Simulation summary

Ga4Al2N3AsP2 (R3)
functional: HSE06
remark: doubtful: it includes the strain energy of another functional's geometry
energy of mixing from Ga4Al2N3P3 and Ga4Al2N3As3 in the R3 structure: 2.793 meV/atom

rhombohedral Ga4Al2N3As2P (#146)
functional: MS1
remark: doubtful: it includes the strain energy of another functional's geometry
energy of mixing from Ga4Al2N3P3 and Ga4Al2N3As3 in the R3 structure: 2.878 meV/atom